DFT results

At the hybrid DFT (HSE06) level, a pair made of an interstitial H atom and a N self-interstitial in wurtzite GaN (P6₃mc) (ground-state structure at each charge state q) (remark: not checked against measurements) shows a relaxation volume ΔV_rel of the 0 charge state of 13.6 Å3, a biaxial strain coefficient of the formation energy, (001) plane, tensile strain positive, charge state q = 0 of -294 meV/%, a strain derivative of the defect formation energy for uniaxial stress along [100] (tensile strain positive), charge state 0, minimum over defect orientations of -141 meV/% and a strain sensitivity of the defect formation energy under [100] uniaxial tensile stress, signed maximum over orientations (q = 0) of -29 meV/%.